Relaxed structures from a DFT study of In on B's site at the B core of the 30° Shockley partial in BP (F-43m)

They can include metastable forms and reference structures, such as a clean host or a free molecule. Learned potentials proposed many of the starting structures, and made any amorphous part.

The defect in the dipole's cell (B287InP288, charge +2), relaxed in r2SCAN:
576
Lattice="17.1489 -15.7539 0.7958 16.2748 15.7539 -0.6512 0 0 12.8304" pbc="T T T"
B 10.005 5.536 -0.207
P 10.008 7.522 -0.238
B 11.878 8.177 -0.152
B 22.996 8.197 -0.198
P 13.771 4.905 -0.096
P 19.333 4.921 -0.075
B 15.623 5.561 -0.075
B 21.166 5.595 -0.122
P 15.607 7.525 -0.092
P 21.151 7.545 -0.133
B 17.459 8.181 -0.089
P 17.466 10.143 -0.072
P 11.896 10.152 -0.139
B 13.767 10.803 -0.08
B 19.314 10.798 -0.089
P 17.544 2.292 0.001
B 13.818 2.942 -0.039
B 19.377 2.958 -0.024
P 13.814 12.771 -0.024
P 19.34 12.758 -0.04
B 15.685 13.431 0.004
P 10.335 -0.367 0.149
P 21.192 -0.411 0.144
P 15.795 -0.332 0.102
B 12.128 0.312 0.082
B 17.627 0.329 0.093
In 23.475 0.34 0.13
B 10.369 -2.341 0.243
B 15.886 -2.295 0.175
B 21.452 -2.338 0.252
P 23.425 -5.56 0.377
B 8.58 -5.02 0.374
P 8.581 -3.11 0.372
P 25.323 -2.887 0.433
P 6.721 -5.62 0.467
B 25.298 -4.89 0.467
B 4.904 -2.344 0.569
B 27.228 -2.291 0.689
P 4.955 -0.351 0.701
B 3.171 0.333 0.78
P 27.408 -0.314 0.887
P 32.951 -0.337 0.92
B 31.126 0.338 0.951
P 3.362 2.309 0.953
B 5.263 2.948 1.031
P 5.304 4.916 1.104
B 27.611 3.039 1.175
P 27.624 4.987 1.229
B 25.756 0.535 1.293
P 25.77 2.443 1.31
B 7.188 5.54 1.262
B 9.072 8.19 1.334
P 9.145 2.236 1.434
P 10.964 4.892 1.43
B 23.94 5.618 1.372
P 23.929 7.562 1.383
B 11.004 2.923 1.496
B 22.12 3.044 1.541
P 16.559 4.908 1.539
P 22.088 4.984 1.5
B 12.825 5.555 1.488
B 18.402 5.568 1.528
P 12.815 7.525 1.468
P 18.384 7.528 1.511
B 14.676 8.179 1.506
B 20.227 8.187 1.483
P 14.689 10.147 1.524
P 20.229 10.139 1.496
B 16.549 10.802 1.541
P 7.673 -0.54 1.596
P 14.763 2.286 1.59
P 20.315 2.307 1.584
B 16.605 2.946 1.59
P 16.589 12.767 1.594
B 18.444 13.428 1.588
P 14.962 -13.431 1.734
B 16.821 -12.771 1.736
P 13.027 -0.343 1.72
P 18.551 -0.332 1.727
B 9.384 0.29 1.718
B 14.857 0.324 1.694
B 20.374 0.334 1.722
P 16.867 -10.807 1.798
B 18.729 -10.157 1.822
B 13.193 -10.133 1.837
B 15.039 -7.528 1.841
P 15.022 -5.569 1.836
B 16.868 -4.917 1.831
P 11.291 -2.975 1.85
P 16.823 -2.955 1.792
B 13.116 -2.304 1.794
B 18.669 -2.3 1.799
P 13.194 -8.177 1.864
P 18.746 -8.19 1.851
B 20.613 -7.544 1.898
P 20.606 -5.573 1.888
B 11.324 -4.932 1.885
P 22.454 -2.942 1.911
P 24.354 -8.225 2.04
B 9.503 -7.55 1.962
P 9.493 -5.61 1.972
B 22.478 -4.917 1.955
B 7.649 -2.434 1.963
P 26.236 -5.577 2.116
B 5.798 -4.975 2.092
P 5.81 -3.032 2.124
B 24.384 -2.359 2.051
B 28.114 -4.938 2.25
P 24.492 -0.438 2.232
P 28.152 -2.965 2.307
B 6.025 0.295 2.274
B 30.04 -2.316 2.381
P 2.261 -0.341 2.365
B 0.442 0.333 2.404
P 30.169 -0.33 2.528
B 28.346 0.371 2.572
P 6.213 2.256 2.627
P 28.486 2.348 2.745
B 8.132 2.861 2.945
P 8.133 4.861 2.91
B 26.705 5.619 2.866
B 24.854 3.055 2.953
P 24.857 4.992 2.962
B 10.007 5.535 3
P 10.008 7.521 2.971
B 22.999 8.195 3.009
P 11.962 2.272 3.147
P 23.063 2.342 3.133
P 13.769 4.903 3.112
P 19.334 4.921 3.134
B 15.622 5.56 3.132
B 21.164 5.61 3.102
P 15.607 7.525 3.114
P 21.15 7.554 3.082
B 11.877 8.179 3.056
B 17.459 8.181 3.118
P 17.469 10.145 3.134
P 11.894 10.156 3.072
B 13.764 10.805 3.128
B 19.32 10.801 3.116
P 17.545 2.291 3.207
B 13.813 2.938 3.169
B 19.381 2.955 3.183
P 13.806 12.773 3.186
P 19.356 12.763 3.162
B 15.676 13.431 3.211
P 17.723 -13.438 3.327
P 15.797 -0.334 3.31
P 21.346 -0.331 3.33
B 12.069 0.312 3.31
B 17.621 0.326 3.303
B 14.061 -12.761 3.363
B 19.597 -12.778 3.358
P 14.098 -10.798 3.424
P 19.649 -10.815 3.427
B 15.95 -10.149 3.413
P 15.961 -8.185 3.441
P 17.803 -5.571 3.444
B 14.092 -4.919 3.439
P 14.05 -2.959 3.4
P 19.617 -2.955 3.425
B 15.884 -2.298 3.382
P 10.234 -0.374 3.378
B 23.163 0.376 3.368
B 21.523 -10.176 3.492
P 10.428 -8.193 3.539
P 21.544 -8.204 3.518
B 12.269 -7.534 3.481
B 17.816 -7.535 3.451
P 12.254 -5.579 3.477
B 19.66 -4.92 3.472
B 10.354 -2.328 3.455
B 21.475 -2.295 3.463
B 23.416 -7.562 3.615
P 23.422 -5.582 3.596
B 8.555 -4.954 3.588
P 8.541 -2.995 3.588
P 6.718 -5.612 3.674
B 25.306 -4.948 3.707
P 25.324 -2.987 3.699
B 4.937 -2.347 3.773
B 27.22 -2.31 3.915
P 5.075 -0.371 3.881
B 3.245 0.323 3.956
P 27.406 -0.333 4.149
P 32.923 -0.336 4.128
B 31.091 0.34 4.167
P 3.375 2.302 4.151
B 5.27 2.938 4.228
P 5.309 4.91 4.307
B 27.612 3.036 4.395
P 27.622 4.98 4.446
B 25.755 0.517 4.492
P 25.786 2.418 4.537
B 7.19 5.535 4.469
P 10.959 4.885 4.639
B 23.934 5.609 4.594
P 23.925 7.555 4.592
B 9.076 8.178 4.552
P 9.12 2.227 4.65
B 10.992 2.913 4.705
B 22.13 2.98 4.737
P 16.558 4.909 4.745
P 22.099 4.943 4.685
B 12.823 5.551 4.694
B 18.4 5.567 4.735
P 12.815 7.521 4.673
P 18.383 7.527 4.718
B 14.677 8.177 4.712
B 20.223 8.191 4.692
P 14.692 10.145 4.728
P 20.224 10.14 4.707
B 16.551 10.802 4.745
P 14.765 2.286 4.795
P 20.311 2.3 4.795
B 16.606 2.946 4.796
P 16.593 12.767 4.794
B 18.45 13.429 4.787
P 14.953 -13.432 4.948
B 16.815 -12.771 4.945
P 13.04 -0.343 4.91
P 18.569 -0.333 4.916
B 14.861 0.323 4.891
B 20.401 0.334 4.906
P 16.863 -10.807 5.007
B 18.726 -10.156 5.03
B 13.19 -10.135 5.048
B 15.038 -7.529 5.049
P 15.022 -5.569 5.044
B 16.868 -4.916 5.039
P 11.293 -2.978 5.049
P 16.823 -2.953 4.998
B 13.117 -2.306 4.996
B 18.667 -2.297 5.004
P 24.109 -0.312 5.011
B 9.277 0.279 4.987
P 13.192 -8.18 5.073
P 18.744 -8.19 5.059
B 20.608 -7.544 5.106
P 20.601 -5.574 5.096
B 11.323 -4.936 5.086
P 22.433 -2.95 5.111
B 9.499 -7.559 5.156
P 9.493 -5.617 5.158
B 22.467 -4.922 5.162
B 24.305 -2.282 5.185
P 24.356 -8.231 5.25
P 26.242 -5.597 5.339
B 5.792 -4.978 5.303
P 5.797 -3.039 5.349
B 7.623 -2.426 5.26
B 28.115 -4.938 5.466
P 28.152 -2.96 5.534
P 2.289 -0.34 5.543
B 5.912 0.313 5.546
B 30.04 -2.315 5.595
B 0.468 0.335 5.584
P 7.613 -0.535 5.663
P 30.153 -0.328 5.757
B 28.311 0.374 5.842
P 6.189 2.269 5.849
P 28.476 2.347 5.972
P 8.13 4.862 6.121
B 26.702 5.619 6.08
B 8.122 2.869 6.157
B 24.868 3.015 6.198
P 24.861 4.971 6.176
B 10.008 5.529 6.209
P 10.013 7.51 6.179
B 22.993 8.195 6.211
P 23.061 2.333 6.34
P 13.77 4.904 6.319
P 19.332 4.916 6.338
B 15.622 5.562 6.339
B 21.167 5.585 6.293
P 15.607 7.525 6.321
P 21.151 7.54 6.278
B 11.881 8.173 6.262
B 17.457 8.182 6.325
P 11.902 10.148 6.277
P 17.465 10.145 6.342
B 13.772 10.801 6.332
B 19.312 10.804 6.323
P 11.971 2.273 6.351
P 17.543 2.29 6.414
B 13.818 2.941 6.375
B 19.376 2.954 6.39
P 13.822 12.768 6.388
P 19.338 12.762 6.372
B 15.691 13.43 6.413
P 17.733 -13.437 6.528
P 15.794 -0.334 6.513
P 21.335 -0.324 6.53
B 12.126 0.312 6.498
B 17.627 0.326 6.502
B 23.147 0.372 6.518
B 14.057 -12.762 6.577
B 19.605 -12.78 6.558
P 14.096 -10.798 6.635
P 19.652 -10.815 6.63
B 15.949 -10.148 6.621
P 15.961 -8.185 6.649
B 14.089 -4.917 6.647
P 14.047 -2.957 6.608
P 19.613 -2.953 6.631
B 15.883 -2.297 6.589
P 10.334 -0.367 6.564
B 21.527 -10.177 6.697
P 10.423 -8.187 6.748
P 21.546 -8.201 6.724
B 12.266 -7.532 6.689
B 17.815 -7.534 6.658
P 12.25 -5.577 6.685
P 17.803 -5.57 6.652
B 19.657 -4.919 6.679
B 10.368 -2.342 6.658
B 21.463 -2.29 6.665
B 23.418 -7.556 6.82
P 23.421 -5.569 6.798
B 8.579 -5.022 6.788
P 8.58 -3.111 6.786
P 6.719 -5.622 6.877
B 25.296 -4.9 6.889
P 25.302 -2.897 6.863
B 4.903 -2.343 6.981
B 27.217 -2.265 7.134
P 4.954 -0.35 7.111
B 3.171 0.334 7.189
P 32.969 -0.336 7.314
B 31.157 0.341 7.349
P 3.362 2.309 7.366
B 5.263 2.947 7.445
P 27.384 -0.286 7.463
P 5.305 4.915 7.519
B 27.603 3.038 7.621
P 27.624 4.979 7.658
B 7.189 5.54 7.678
B 9.077 8.183 7.745
P 9.145 2.236 7.85
P 25.771 2.421 7.801
P 10.965 4.889 7.847
B 23.925 5.633 7.788
P 23.921 7.569 7.792
B 11.004 2.922 7.912
B 22.127 2.99 7.938
P 22.097 4.951 7.886
B 12.826 5.554 7.903
B 18.4 5.568 7.94
P 12.817 7.523 7.882
P 18.383 7.529 7.924
B 14.678 8.178 7.921
B 20.224 8.194 7.889
P 14.693 10.145 7.938
P 20.226 10.143 7.906
P 7.671 -0.539 8.011
P 14.763 2.286 8.005
P 20.309 2.304 8.001
B 16.604 2.946 8.003
P 16.557 4.909 7.952
B 16.551 10.802 7.955
P 16.593 12.767 8.007
B 18.447 13.429 8.002
P 14.975 -13.43 8.149
B 16.828 -12.769 8.148
P 13.027 -0.343 8.134
P 18.566 -0.33 8.12
P 24.079 -0.272 8.101
B 9.383 0.29 8.134
B 14.857 0.324 8.107
B 20.389 0.338 8.109
P 16.87 -10.805 8.213
B 18.73 -10.156 8.236
B 16.868 -4.914 8.246
P 16.823 -2.952 8.205
B 13.115 -2.305 8.209
B 18.666 -2.294 8.211
B 13.19 -10.131 8.257
P 13.194 -8.178 8.28
P 18.747 -8.189 8.266
B 15.039 -7.527 8.256
B 20.61 -7.542 8.312
P 15.023 -5.568 8.25
P 20.603 -5.571 8.302
B 11.322 -4.933 8.299
P 11.29 -2.976 8.264
P 22.432 -2.939 8.308
B 25.788 0.553 8.313
B 9.498 -7.552 8.376
P 9.492 -5.611 8.385
B 22.466 -4.913 8.365
B 7.648 -2.433 8.377
B 24.287 -2.249 8.364
P 24.356 -8.226 8.455
P 26.247 -5.588 8.52
B 5.796 -4.973 8.503
P 5.808 -3.031 8.536
B 28.124 -4.94 8.661
P 28.17 -2.967 8.718
B 6.022 0.296 8.689
B 30.068 -2.318 8.792
P 2.268 -0.34 8.776
B 0.453 0.335 8.813
P 30.274 -0.338 8.934
B 28.51 0.341 8.983
P 6.213 2.257 9.043
P 28.527 2.339 9.16
P 8.133 4.861 9.326
B 26.703 5.633 9.282
B 8.131 2.861 9.361
B 24.842 3.134 9.368
P 24.843 5.037 9.374
B 10.008 5.536 9.416
P 10.01 7.522 9.385
B 22.995 8.205 9.418
P 23.06 2.358 9.534
P 13.769 4.903 9.527
P 19.333 4.923 9.544
B 15.622 5.561 9.547
B 21.159 5.618 9.483
P 15.608 7.525 9.53
P 21.148 7.559 9.477
B 11.88 8.177 9.47
B 17.46 8.182 9.533
P 17.469 10.145 9.55
P 11.9 10.152 9.483
B 13.77 10.801 9.543
B 19.32 10.801 9.531
B 23.104 0.369 9.635
P 11.963 2.272 9.563
P 17.544 2.293 9.621
B 13.814 2.939 9.585
B 19.376 2.957 9.597
P 13.819 12.768 9.598
P 19.355 12.763 9.579
B 15.687 13.431 9.627
P 17.73 -13.436 9.741
P 15.802 -0.332 9.719
P 21.32 -0.319 9.738
B 12.07 0.312 9.726
B 17.629 0.329 9.705
B 14.082 -12.754 9.778
B 19.601 -12.776 9.772
P 14.109 -10.793 9.838
P 19.651 -10.812 9.841
B 15.956 -10.143 9.827
P 14.052 -2.957 9.815
P 19.615 -2.952 9.838
B 15.886 -2.296 9.796
P 10.234 -0.373 9.793
B 21.525 -10.172 9.906
P 15.965 -8.181 9.855
P 21.547 -8.199 9.931
B 12.27 -7.527 9.896
B 17.818 -7.532 9.865
P 12.256 -5.575 9.891
P 17.804 -5.568 9.859
B 14.094 -4.916 9.854
B 19.659 -4.917 9.885
B 10.354 -2.326 9.87
B 21.463 -2.283 9.866
P 10.43 -8.185 9.953
B 23.418 -7.552 10.026
P 23.427 -5.567 9.998
B 8.554 -4.95 10.001
P 8.54 -2.992 10.002
P 25.332 -2.942 10.025
P 6.715 -5.606 10.086
B 25.313 -4.92 10.073
B 4.936 -2.348 10.189
B 25.9 0.541 10.153
B 27.255 -2.286 10.31
P 5.074 -0.371 10.298
B 3.242 0.324 10.374
P 27.542 -0.311 10.516
P 32.958 -0.336 10.549
B 31.149 0.338 10.58
P 3.374 2.303 10.567
B 5.27 2.939 10.643
P 5.309 4.913 10.722
P 25.809 2.403 10.843
B 27.625 3.046 10.788
P 24.391 -0.366 10.923
P 27.634 4.989 10.851
B 7.191 5.54 10.883
B 23.929 5.65 10.997
P 23.923 7.581 11.006
B 9.073 8.193 10.958
P 9.119 2.227 11.066
B 10.992 2.914 11.121
B 22.103 3.062 11.094
P 10.959 4.887 11.055
P 22.082 4.997 11.068
B 12.823 5.552 11.111
B 18.402 5.568 11.149
P 12.815 7.522 11.09
P 18.383 7.528 11.134
B 14.677 8.177 11.129
B 20.225 8.187 11.102
P 14.692 10.145 11.146
P 20.225 10.137 11.12
P 14.767 2.287 11.211
P 20.31 2.312 11.212
B 16.607 2.947 11.211
P 16.559 4.909 11.161
B 16.551 10.801 11.163
P 16.594 12.766 11.214
B 18.451 13.427 11.207
P 13.044 -0.341 11.325
P 18.557 -0.329 11.331
B 14.867 0.324 11.305
B 20.385 0.339 11.316
P 14.973 -13.43 11.359
B 16.826 -12.767 11.361
P 16.869 -10.804 11.422
B 18.73 -10.153 11.445
P 16.824 -2.952 11.414
B 13.12 -2.303 11.411
B 18.669 -2.298 11.42
B 9.277 0.279 11.403
B 13.197 -10.126 11.458
P 13.198 -8.173 11.486
P 18.747 -8.187 11.474
B 15.041 -7.525 11.463
B 20.613 -7.539 11.519
P 15.024 -5.566 11.459
P 20.607 -5.568 11.508
B 11.326 -4.93 11.501
B 16.869 -4.915 11.454
P 11.295 -2.974 11.464
P 22.448 -2.923 11.503
B 24.343 -2.277 11.514
B 9.502 -7.545 11.569
P 9.495 -5.608 11.572
B 22.477 -4.903 11.569
P 24.356 -8.223 11.662
P 26.24 -5.572 11.733
B 5.792 -4.979 11.72
B 7.623 -2.426 11.675
P 5.797 -3.039 11.766
B 28.119 -4.937 11.872
P 28.165 -2.966 11.923
B 30.052 -2.316 12.004
P 2.289 -0.341 11.97
B 0.469 0.334 12.014
B 5.911 0.313 11.963
P 7.613 -0.535 12.079
P 30.198 -0.33 12.158
B 28.386 0.367 12.18
P 6.188 2.269 12.265
P 28.489 2.346 12.356
B 24.915 3.1 12.525
P 8.129 4.865 12.535
B 26.728 5.66 12.479
B 8.121 2.871 12.572
P 24.902 5.027 12.558
P 23.051 2.649 12.706
P 11.972 2.273 12.766
P 17.734 -13.437 12.947
B 14.064 -12.759 12.985
B 19.606 -12.779 12.977
P 14.1 -10.797 13.044
P 19.653 -10.814 13.047
B 15.95 -10.149 13.035
P 14.05 -2.953 13.024
P 19.605 -2.988 13.049
B 21.528 -10.174 13.112
P 15.961 -8.187 13.063
P 21.548 -8.198 13.138
B 12.276 -7.517 13.103
B 17.813 -7.54 13.073
P 12.256 -5.567 13.1
P 17.798 -5.581 13.067
B 14.094 -4.911 13.062
B 19.649 -4.94 13.094
P 10.438 -8.161 13.159
B 23.42 -7.55 13.234
